Task: estimate the rev-vdW-DF2 result for La12Cu5AlSi3Se12S16 [P1].
Answer: theoretical density 5.19 g/cm3

Q: What does r2SCAN+U give for SrV2O4Se2 [P-1]?
A: The theoretical density is 4.20 g/cm3 and the N(E_F) is 0.06 per eV per atom.

Q: What does r2SCAN+rVV10 give for orthorhombic AlTiNS2 [Pmmn, #59]?
A: The theoretical density is 2.85 g/cm3, the formation energy with respect to competing phases is 185 meV atom⁻¹, the atomization energy per atom is 5.32 eV atom⁻¹ and the N(E_F) is 0.11 per eV per atom.

Task: estimate the r²SCAN result for trigonal Mn2GaSi [P312, #149].
Answer: theoretical density 6.24 g/cm3, formation energy with respect to competing phases 76 meV atom⁻¹, atomization energy per atom 3.72 eV atom⁻¹ and N(E_F) 0.40 per eV per atom

Q: What does r2SCAN+rVV10 give for Pb5SnO8 [P2/m]?
A: The theoretical density is 8.62 g/cm3, the formation energy with respect to competing phases is 2 meV atom⁻¹ and the atomization energy per atom is 4.37 eV atom⁻¹.

Q: What does r²SCAN give for RbSr2AsI2 [P3]?
A: The theoretical density is 3.86 g/cm3, the formation energy with respect to competing phases is 29 meV atom⁻¹ and the atomization energy per atom is 3.30 eV atom⁻¹.

Task: estimate the r²SCAN result for rhombohedral Zn5N3 [R-3m, #166].
Answer: theoretical density 5.83 g/cm3, formation energy with respect to competing phases 34 meV atom⁻¹, atomization energy per atom 2.71 eV atom⁻¹ and N(E_F) 0.15 per eV per atom

Q: What does r²SCAN give for Sc2Ge5 [Imma]?
A: The theoretical density is 5.20 g/cm3, the formation energy with respect to competing phases is 39 meV atom⁻¹, the atomization energy per atom is 4.39 eV atom⁻¹ and the N(E_F) is 0.31 per eV per atom.